Computed values

According to r2SCAN+rVV10, an inhibitor layer of diethyl sulfide (bound by Et2S → C2H5S* + C2H5*) on bare W(110) (1.48 nm² cell, 0.7 molecules per nm²) has a projected vdW area of the molecules per unit surface area, overlaps counted once of 0.25, a D_max of the openings in the layer of 8.2 Å and a mean height of the topmost atoms of the molecules above the surface of 5.0 Å. According to optB88-vdW//r2SCAN+rVV10, the reaction Mo(NtBu)2(NMe2)* + H2 → MoH(NtBu)2* + HNMe2 on amorphous Si3N4 with 4.3 NH2 and 4.3 NH per nm², carrying the product of N-H* + Mo(NtBu)2(NMe2)2 → N-Mo(NtBu)2(NMe2)* + HNMe2 (lateral cell area: 2.33 nm²) (remark: not checked against measurements; its edge-sharing tetrahedra may be unusually reactive; one patch of a glass that a learned potential made; the adsorbed and transition states count from slightly different forms of the surface; the reference surface relaxed to a lower form; the slab has a lower form) has an activation barrier relative to the adsorbed state of 1.47 eV. According to ωB97M-V//r2SCAN+rVV10, (1,3-cyclohexadiene)(p-cymene)ruthenium adsorbed on amorphous HfO2 with 6.7 OH per nm² (1.19 nm² cell) (remark: not checked against measurements; one patch of a glass that a learned potential made) has an energy change on adsorption of the intact molecule (negative if bound) of -1.61 eV. According to r2SCAN+rVV10, the reaction N-H* + SiMe3(NMe2) → N-SiMe3* + HNMe2 (SiMe3(NMe2) = (dimethylamino)trimethylsilane) on AlN(0001), with NH2 on three in four of the top Al atoms and NH3 on the rest (1.00 nm² cell) (remark: the polar slab has an unscreened field) has a Si–N bond length of the newly formed bond in the product of 1.82 Å. According to PBE0-D3(BJ)//ωB97X-D3(BJ), the gas-phase dissociative ionization e⁻ + SH → S + H⁺ + 2 e⁻ (remark: not checked against measurements) has a thermodynamic threshold energy at 0 K of 17.24 eV. According to HSE06 on r2SCAN+rVV10 geometries, monoclinic (P21/c) Hf0.5Zr0.5O2 with Ca on 3.12% of the cation sites and compensating vacancies on 1.56% of the O sites (clamped to the polar phase's (111) plane at 0% biaxial strain, in its own lowest orientation, one quasi-random Zr16Hf15CaO63 cell) (remark: not checked against measurements; the monoclinic phase is strongly distorted) has a top of the occupied states relative to that of the polar orthorhombic Pca2_1 film, anion-aligned of -0.09 eV and a CBM relative to the polar Pca21 film's CBM, anion-aligned of 0.17 eV. According to DFT (PBEsol), the polar Pca2₁ phase of ZrO2 with 3.12 cat.% La and 3.12 cat.% Ta (no applied stress, one quasirandom Zr30LaTaO64 supercell, single-domain homogeneous reversal, Pbcm-mediated, O crossing from one side of the cation planes to the other) (remark: the same calculation in r2SCAN+rVV10 missed its lab check; real films switch at far lower fields) has an intrinsic coercive field from the maximum slope of the switching path, forward of 14.7 MV/cm and a theoretical intrinsic coercivity from the steepest slope of the polarization-reversal path, backward of 15.0 MV/cm. At the r2SCAN+rVV10//rev-vdW-DF2 level, the reaction Ru(EtCp)2* → Ru(cyclo[C(CHCH3)CHCHCHCH])(EtCp)* + H* on Ru(0001) precovered with 5.0 H per nm² (simulation cell of 1.59 nm² in the surface plane) (remark: the same calculation in rev-vdW-DF2 missed its lab check on clean surfaces' barriers; the search may have missed a lower arrangement of the layer; any barrier to entering the layer is left out) shows a TS energy vs. gas-phase reactant of -1.34 eV. According to HSE06 on r2SCAN geometries, an O atom (bonded to 3 Ga; 2.37 Å from the defect) at an O vacancy holding two H (charge 0; as two H on metals; the missing O was bonded to 4 Ga; nearest metals Ga at 1.8 Å, Ga at 2.1 Å, Ga at 2.2 Å, Ga at 2.3 Å and Ga at 3.2 Å) in a-Ga2O3 (remark: such values missed their lab check; a learned potential made the glass) has a ¹⁷O QCC (C_Q) of 4.67 MHz. At the LAK on r2SCAN geometries level, an O atom (bonded to 1 In, 1 Ga and 2 Zn; 2.48 Å from the defect) at interstitial H (charge +1; as a hydroxyl; nearest metals Ga at 2.4 Å, Zn at 2.4 Å, Ga at 2.6 Å, In at 2.9 Å and Ga at 3.1 Å) in amorphous 1:3:6 indium-gallium-zinc oxide (remark: such values missed their lab check; a learned potential made the glass) shows a ¹⁷O QCC (C_Q) of 2.52 MHz. According to DFT (r2SCAN), O interstitial in 2:1:2 (In:Ga:Zn) amorphous In-Ga-Zn oxide (incorporated as peroxide when the defect charge is 0, one O forming bonds of 1.94 and 1.95 Å to Zn, the other of 1.90 Å to Ga and 2.10 Å to Zn) (remark: a learned potential made the glass; not checked against measurements, and a related check on crystals missed; one site in one model) has a (-2/0) thermodynamic transition level above the valence band edge of 0.70 eV. At the DFT (r2SCAN) level, one impact of a neutral 25 eV Ar atom on surface obtained by adding 10.2 Cl atoms per nm² to pristine Si(100) with tilted dimers in p(2×2) order (incident along the normal, on a line that passes 1.55 Å from Cl 0.7 Å below the top and 1.81 Å from Cl 1.9 Å below the top, slab at 0 K) (remark: not checked against measurements; one trajectory, not a mean) shows a permanent energy change of the relaxed substrate and any sputtered or scattered species at rest, referenced to the unbombarded substrate and free projectile of 2.36 eV. At the PBE0-D3(BJ)//ωB97X-D3(BJ) level, gaseous LaCl2(SMe) (name: dichloro(methanethiolato)lanthanum) (remark: not checked against measurements) shows a vertical ionization energy of 9.11 eV, an adiabatic ionisation potential (AIP) for forming the rearranged cation of 8.22 eV, an EA_v of 1.21 eV, an electron affinity (adiabatic) of 1.29 eV and a vertical detachment energy of the anion of 1.40 eV. At the PBEsol ΔSCF on r2SCAN geometries level, a vacancy of Y next to interstitial H in cubic Y2O3 (Ia-3) (charge -2, on the Y site with 6 O at 2.25 to 2.33 Å, atom: Y with 6 O at 2.15 to 2.39 Å, 3.4 Å from the defect) (remark: such values missed their lab check, which had only other elements) shows an Y 3d BE shift referenced to the same crystallographic site in the pristine host of -0.86 eV and an Y 3d XPS chemical shift vs. the mean of all yttrium sites in the defect-free crystal of -0.79 eV. At the PBE0-D3(BJ)//ωB97X-D3(BJ) level, the gas-phase DEA channel MoCl(CO)2 + e⁻ → MoCl(CO)⁻ + CO (remark: not checked against measurements; a ground state's spin is unsure) shows a thermodynamic threshold energy at 0 K of 0.00 eV. At the DFT (r2SCAN) level, polar orthorhombic (Pca21) Hf0.5Zr0.5O2 with Ti on 12.5% of the cation sites ((111) film at 0% biaxial strain, one quasi-random Hf14Zr14Ti4O64 cell) (remark: not checked against measurements) shows a direction-averaged clamped-strain static permittivity of 29.2, a clamped out-of-plane dielectric constant of the film (static) of 28.2, a one third of the trace of the optical dielectric tensor of 5.09, a κ along the long axis a (static, fixed strain) of 23.4, an εb at fixed strain (static) of 31.6 and a static dielectric constant parallel to the polarization axis c at constant strain of 32.5. According to DFT (r2SCAN), interstitial fluorine (F_i) in cubic Al (Fm-3m) (preferred site, F with 4 Al nearest neighbors, HF as F source and H2 as by-product) (remark: not checked against measurements) has a heat of solution without zero-point correction of 0.67 eV and a heat of solution with zero-point correction of 0.60 eV. According to LAK on r2SCAN geometries, a Ga atom (bonded to 4 O at 1.83 to 1.85 Å) in In-Ga-O in the amorphous phase (In:Ga at. ratio 1:1) (defect-free, melt-quenched sample 4) (remark: such values missed their lab check; a learned potential made the glass) has a ⁷¹Ga QCC (C_Q) of 12.7 MHz. According to rev-vdW-DF2, NH on Mo(110) in the presence of 12.5 nm⁻² of preadsorbed NH (simulation cell of 1.12 nm² in the surface plane) (remark: the layer rearranges into a higher form than its reference, and a lower one may exist) has a Bader charge on the adsorbate (net) of -0.91 e, a ΔΦ_ads of -0.05 eV and a highest-frequency harmonic mode of the adsorbate of 3247 cm^-1. According to B3LYP-D4/C-PCM with 12 explicit outer waters, aqueous-phase [Ni(C2H4N4)(OH)(H2O)4]+ (octahedral, triplet, ligand bound by 1 ring N, protonated at ring N; ligand, in any protonation state: 3-amino-1,2,4-triazole) has a mean Ni–N_ring bond distance of 2.077 Å, a Ni–O(H) bond length (avg.) of 2.060 Å, a mean bond length ⟨Ni–Ow⟩ of 2.131 Å, a number of H-bonds donated by the solute to the outer waters of 9 and a number of solute–outer water hydrogen bonds with the solute as acceptor of 5. According to rev-vdW-DF2, the reaction Rh(Me-amd)(CO)* → Rh(Me-amd)* + CO* on Al/Rh-terminated RhAl(110) (Me-amd: N,N'-dimethylacetamidinate) (remark: this method missed its lab check) has a reaction barrier measured from the adsorbed reactant of 0.85 eV. At the ωB97M-V//ωB97X-D3(BJ) level, the production of CF3⁻ plus TeCl by dissociative attachment of a free electron to vapor-phase Te(CF3)Cl (remark: not checked against measurements) shows a thermodynamic threshold energy at 0 K of 0.26 eV. According to DFT (r2SCAN), a Zn atom (bonded to 4 O; 2.25 Å from the defect) at an O vacancy (charge +2; the missing O was bonded to 2 In and 2 Zn; nearest metals In at 2.2 Å, Zn at 2.2 Å, Zn at 2.2 Å, In at 2.3 Å and Zn at 3.6 Å) in amorphous 5:1:6 indium-gallium-zinc oxide (remark: not checked against measurements; a learned potential made the glass; includes a lasting rearrangement of the glass; without the cell's charged background, about 0.2 eV higher per unit of positive charge; with the core hole its sign may differ) has an initial-state Zn 1s core-level shift (CLS) from the mean Zn binding energy in the defect-free film of 0.20 eV and an initial-state ΔBE(Zn 1s) vs. the same atom without the defect of -0.04 eV. At the r2SCAN+rVV10 level, MoO2Cl2 on the TiN(111) surface passivated by a complete layer of NH where the next N layer would be (1.08 intact molecules per nm²) (remark: an idealized termination) shows a surface deformation energy of 0.08 eV, a deformation energy of the adsorbate of 0.24 eV, an interaction term of the adsorption energy, with adsorbate and surface in their deformed geometries of -1.47 eV, an E_ads,nl (nonlocal dispersion part of the adsorption energy) of -0.30 eV, a change in zero-point energy upon adsorption of -0.01 eV and a largest harmonic wavenumber of the adsorbed species of 936 cm^-1. According to r2SCAN+rVV10, the removal of one surface atom as H2O(g) on rearranged form of amorphous SiO2 with F, after adsorbing 4.1 HF per nm² (1.45 nm² cell) (remark: not checked against measurements; a rebuilt layer, which a real surface needn't reach; an upper bound; one patch of a glass that a learned potential made) has an energy required for removal at the least strongly held site found, any ligands being taken from the surface of 0.72 eV. According to one-shot HSE06 on r2SCAN+rVV10 orbitals and geometries, a Wulff-shaped particle of tetragonal (P42/nmc) ZrO2 (bare, from bulk and surface energies alone) (remark: the same calculation in r2SCAN+rVV10 missed its lab check; rough under about 2 nm) has an equivalent sphere diameter below which it is more stable than the monoclinic (P21/c) phase (at that phase's density) of 0.56 nm. At the r2SCAN ΔSCF on HSE06 geometries level, a Si atom (bonded to 3 O at 1.64 to 1.66 Å and 1 Si at 2.32 Å; 1.4 Å from the defect's centre; 4.1 Å into the amorphous SiO2 from the interface) at an O vacancy (charge 0; 5.3 Å into the amorphous SiO2 from the interface) in a stack of SiO2/Si(001) interface (remark: atoms' shifts narrowly missed their lab check; one small model of the interface; the frozen core made Si's shifts 12% too large in test molecules) shows a Si 2p CLS vs. the same atom with the defect absent of -0.75 eV. At the r2SCAN+rVV10 level, the reaction Si-CH3 + H2S → Si-SH + CH4 of one molecule with one Si-CH3 bond in organosilicate glass (SiCOH) with two methyl groups to three Si (modelled as Si27C18O45H54) (at one 1.83 Å bond picked as typical, with the attacked Si bonded to 3 O and 1 C, and the leaving C to 3 H and 1 Si at angles of 109°, 110° and 113° to the bond, with the molecule beside it, before it reacts) (remark: the glass is a bond-switching model) shows a Bader charge on the attacked Si atom of 3.15 e, a Bader charge on the leaving C atom of -0.74 e, a Bader charge q of the S from the incoming molecule of 0.02 e and a QTAIM charge of the transferred H atom of 0.00 e. According to CCSD(T)//ωB97X-D3(BJ), the gas-phase dissociative electron attachment e⁻ + TeMe(SH) → TeMe + SH⁻ (remark: not checked against measurements) has a thermodynamic threshold energy at 0 K of -0.08 eV. At the ωB97M-V/SMD//B3LYP-D4 level, Si-C bond breaking by OH⁻ in the water-solvated Si(OH)F2-CH3 cluster model of a low-permittivity organosilicate (3 extra explicit H2O, [etchant] = 1 M, associative pathway) (remark: this method missed its lab check) shows an electronic energy ΔE of the prereaction complex referenced to the free reactants of -91.9 kJ/mol, an electronic energy of the first transition structure (Si–O formation accompanied by 2 H transfers) measured from the reactants at infinite separation of -36.4 kJ/mol, an electronic energy of the intermediate (IM, adduct) relative to the separated-reactant asymptote of -107.0 kJ/mol, an electronic energy of transition state 2, where the silicon–carbon bond breaks and 2 hydrogen transfers occur, relative to infinitely separated reactants of 55.0 kJ/mol and an electronic energy of the post-reaction complex with respect to the separated reactants of -205.7 kJ/mol. At the ωB97X-D3(BJ) level, gaseous MnO3 (name: manganese trioxide) shows a zero-point vibrational energy of 0.239 eV. According to r2SCAN ΔSCF on r2SCAN+rVV10 geometries, a C atom (bonded to 3 H and C; one of 4 alike) of intact adsorbed SiH3(NiPr2) on clean NiAl(110) surface (coverage 1.08 × 10¹⁴ cm⁻²) (remark: not checked against measurements; partly dissociated, with a bond stretched by over 18%; the hole is probably overscreened in this small cell) has a work-function-corrected C 1s BE shift (adsorbate-free surface Φ added) relative to C bonded to 3 H and C in gas-phase SiH3(NiPr2) of -0.93 eV and a final-state part of ΔBE(C 1s) vs. C bonded to 3 H and C in SiH3(NiPr2)(g) (work function Φ of the adsorbate-free surface added) of -1.75 eV.